- GaPtRhBa2 (P4/nmm): DFT-r2SCAN reflectivity at 450 nm 39 %, reflectivity at 550 nm 39 %, reflectivity at 633 nm 37 %, reflectivity at 650 nm 38 %
- Zr3RuZn2 (P4/mmm): DFT-r2SCAN elastic stiffness constant C11 212 GPa, elastic stiffness constant C12 101 GPa, elastic stiffness constant C13 107 GPa, elastic stiffness constant C33 170 GPa, elastic stiffness constant C44 63.8 GPa, elastic stiffness constant C66 78.2 GPa
- Co5MoZr6 (Cmmm): DFT-r2SCAN density of states at the Fermi energy 0.60 per eV per atom
- Sc3Y2S6 (C2/m): DFT-r2SCAN elastic stiffness constant C11 150 GPa, elastic stiffness constant C12 40.7 GPa, elastic stiffness constant C13 55.4 GPa, elastic stiffness constant C22 153 GPa, elastic stiffness constant C23 55.7 GPa, elastic stiffness constant C33 141 GPa
- FeCoCl4 (P-42c): r2SCAN+U+rVV10 convex hull distance ΔE_hull 84 meV atom⁻¹, crystallographic density D_x 2.89 g/cm³
- MgZn2Ga (P4/mmm): DFT-r2SCAN reflectivity at 450 nm 87 %, reflectivity at 550 nm 86 %, reflectivity at 633 nm 82 %, reflectivity at 650 nm 81 %
- AcLiO2 (Cmcm): DFT-r2SCAN formation energy from the elements -3.0 eV/atom
- NiGd2BaO5 (Immm): r2SCAN+U bulk-to-shear modulus ratio 1.98, longitudinal wave velocity 5.49 km s⁻¹, shear-wave speed c_s 3.02 km s⁻¹, average sound velocity 3.37 km s⁻¹, characteristic Debye temperature Θ 415 K, minimum lattice thermal conductivity 1.1 W m⁻¹ K⁻¹
- Na2MgZnSb2 (Ibam): r2SCAN+rVV10 CBM effective mass 0.40 mₑ
- Fr2NaGdI6 (Fm-3m): r2SCAN+rVV10 saturation magnetization 0.18 T
- CoSiF6·6H2O (P-1): r2SCAN+U+rVV10 magnetic moment at the Co site 2.65 μB
- La4MgGa2 (R-3m): DFT-r2SCAN magnitude of e²qQ/h at the Ga site 3.75 MHz, highest Ga NQR frequency 1.88 MHz
- CuRaLiF6 (P312): DFT-r2SCAN formation energy from the elements -2.9 eV/atom
- RhInO3 (Pnma): DFT-r2SCAN V/N 11 Å^3/atom
- UNa2TeO7 (Ama2): DFT-HSE06 computed direct band gap 3.90 eV, computed E_g^SOC 3.63 eV, computed lowest direct bandgap including spin-orbit interaction 3.67 eV
- RuCoScGe (F-43m): DFT-r2SCAN spectral position of the reflectivity minimum 550 nm, reflectance at the dip 44 %